Simulation summary

HSE06 predicts that the Ta-N pair (TaZr–NO) in monoclinic ZrO₂ (space group #14) (charge +1, spin 1/2, on the O site with 3 Zr at a mean 2.09 Å, about C1 symmetry, nucleus: Zr with 6 O at 2.03 to 2.26 Å and 1 N at 2.25 Å, 2.25 Å from the atom with the most spin) (remark: hardly checked against measurements for such a metal; this charge is never the stable one; the isotropic part lacks core polarization) has an axial ⁹¹Zr hyperfine coupling b (A∥ = a + 2b) of 0.53 MHz.